Simulation summary

With HSEsol, we obtain for Ti2YS (space group R3m) a volume of 20 Å³ per atom.
Calculations on VNbP2 (space group P-3m1) with PET-OMat-S (machine-learned potential) yield a formation energy of -0.9 eV per atom.
Calculations on Sc3MgAg2 (space group P4/mmm) with AM05 yield a volume of 20 Å³ per atom.
With LDA, we obtain for TiRh2In (space group P4/mmm) a volume of 15 Å³ per atom.
With HISS, we obtain for ScSnIO6 (space group P312) (+2.4% biaxial strain in the (0001) plane) a calculated band gap of 2.6 eV.
Calculations on CdZn3S3Te (space group Cm) (-1.5% uniaxial strain along [100]) with PET-OMAD-S (machine-learned potential) yield a lowest optical phonon at the zone centre (negative if imaginary) of 21.03 cm⁻¹.
With SevenNet-0+D3(BJ) (machine-learned potential), we obtain for ordered HfS2Br1.5Cl0.5 (space group P1) a formation energy of -1.4 eV per atom.
With PBEsol, we obtain for normal spinel Mg2TiO4 a volume of 10 Å³ per atom.
Calculations on CaLa2AgAl3Ge2 (space group Amm2) with PBEsol yield an elastic Debye temperature of 325.9 K.
Calculations on SrGe2 (space group R-3m) with PBEsol yield a bulk modulus of 51 GPa.
Calculations on HfGaZn (space group Imma) with PBEsol (remark: without LO-TO splitting) yield a highest zone-center phonon frequency of 306 cm⁻¹.
Calculations on Ga2Sb2S3Te3 (space group R-3m) with r2SCAN+D3(BJ) yield a calculated band gap of 0.0 eV.
With mTASK, we obtain for ordered Mg0.2Hg0.6Zn0.2Te (space group R3m) (-2.4% uniaxial strain along [11-20]) a calculated smallest direct gap of 0.382 eV.
Calculations on FeCo2Pb (space group Fm-3m) with r2SCAN+rVV10 yield a net magnetic moment of 1.5 μB per atom.
Calculations on NaCl-type LaO (+3% biaxial strain in the (001) plane) with TM yield a density of states within about 0.2 eV of the Fermi level of 0.522 states/eV per atom, a mean Fermi velocity of 6.872 10⁵ m/s, an energy relative to the unstrained cell of 24.34 meV/atom and a mean in-plane stress, positive in tension of 7.410 GPa.
With r2SCAN+D4, we obtain for CsCl-type KH (space group Pm-3m) (+1.2% biaxial strain in the (001) plane) a lowest optical phonon at the zone centre (negative if imaginary) of 424.9 cm⁻¹, a mean electronic relative permittivity of 2.889, a long-wavelength refractive index (mean over directions) of 1.700 and a birefringence (extraordinary less ordinary index) of -0.004. Experiment gives unstrained KH (cubic, Fm-3m) a refractive index of 1.453 (at 589 nm).